First-principles data

| crystal | symmetry | system | theory | remark | result | measured |
|---|---|---|---|---|---|---|
| uzonite (tetraarsenic pentasulfide) | - | - | r²SCAN+rVV10 | - | density 3.36 g/cm³; energy above the lowest-energy combination of other phases 9 meV per atom; crystal binding energy relative to isolated atoms 3.23 eV per atom | density = 3.385 g/cm³ (uzonite) |
| PbTb2I2 | P-3m1 | - | r²SCAN+rVV10 | - | enthalpy of formation -1.3 eV per atom | - |
| Hf2GeN | P63/mmc | interstitial O | r²SCAN | - | binding energy of an extra oxygen atom to the host lattice 2.65 eV; ΔV_rel(O_i) 6.5 Å3; Δμ_tot of the cell upon incorporation of a single O atom 0.00 Bohr magnetons | - |
| wolframite-type scandium orthotantalate | - | - | HSE06 | - | ε_∞ 4.32; frequency of the softest optical mode at the Brillouin-zone center 118 cm^-1; highest optical phonon frequency for q → 0 including the nonanalytic term 846 cm^-1 | - |
| HoCuAl | P-62m | (11-21) surface | r²SCAN | - | γ_surf 1.4 J m⁻² | - |
| Cs12FeIr3F28 | Immm | - | HSE06 | the magnetic order is undecided | maximum local magnetic moment 4.12 Bohr magnetons; magnetic polarization J 0.01 T; energy change from FM to the most stable non-FM ordering 0.0 meV per magnetic atom | - |
| Hf3GaN | Cmcm | (010) surface plane | the study of adsorption in HSE06+D4 (starting from r²SCAN's structures) | - | H adsorption energy (HSE06+D4) -1.348 eV | - |
| ScFeAl | Cmcm | - | r²SCAN | - | weighted surface energy of the Wulff shape 1.736 J m⁻²; flatness of the Wulff polyhedron 1.01; degree of elongation of the equilibrium particle shape 1; sphericity Ψ of the equilibrium particle shape 0.96; formation energy ΔE_f for a 5 nm crystallite -0.152 eV per atom | - |
| calcite-type magnesium carbonate | - | - | G0W0 from r²SCAN | - | computed G0W0+SOC direct band gap 9.59 eV; computed ΔE_g (direct minus fundamental, SOC-corrected G0W0) 0.43 eV | - |
| Pt5Be4Cd | P4/mmm | - | r²SCAN | - | volume per atom 12 Å^3/atom | - |
| Ag16InAl15Se8S24 | P1 | - | r²SCANh | - | magnetic moment 0.0 μB per atom | - |
| V4AlC3 MAX phase | P6_3/mmc | - | r²SCAN | - | contribution of {0001} to the surface area of the equilibrium crystal shape (ECS) 19 % | - |
| ordered Sr0.8Ca0.2O | I4/m | - | r²SCAN+U ΔSCF, scaled to measurement | - | est. first 4f-to-5d transition energy of Ce(III) in absorption 2.50 eV | - |
| Nb5Ga4 | P6_3/mcm | (10-11) surface plane | r²SCAN | - | γ_surf 2.1 J m⁻² | - |
| AgZn2InTe4 | I-42m | - | an optimally tuned hybrid (PBE-based) | - | tuned fraction of short-range exact exchange 32.1 %; Wannier spread Ω of the orbital used for tuning 3.36 Å² | - |
| HgGeSb2 | I-42d | (101) surface plane | r²SCAN+rVV10 | - | work function Φ 4.5 eV | - |